Formula, System, Method, Remark, Result
amorphous SiO2 surface with OH at an areal density of 4.1 nm⁻², "C atom (in a molecule with no bond to the surface; bonded to 3 H and C; one of 4 alike) of intact adsorbed SiH2(NEt2)2, at a coverage of 0.69/nm²", PBEsol ΔSCF on r2SCAN+rVV10 geometries, "not checked against measurements; one small patch, and a learned potential made the glass; the surface is metastable, as it has a lower form", core-level C 1s binding-energy shift (relative to C bonded to 3 H and C in gaseous SiH2(NEt2)2) -0.13 eV
clean Ru(0001), "C atom (bonded to H and 2 C, and to 2 Ru of the surface; one of 3 alike) of intact adsorbed Mo(C6H6)2, at a coverage of 0.99/nm²", PBEsol ΔSCF on r2SCAN+rVV10 geometries, "not checked against measurements; partly dissociated, with a bond stretched by over 18%; at best metastable, as a reacted form is lower", "core-level C 1s binding-energy shift (relative to C bonded to H, 2 C and Mo in gaseous Mo(C6H6)2, after adding the adsorbate-free surface's work function) 0.00 eV"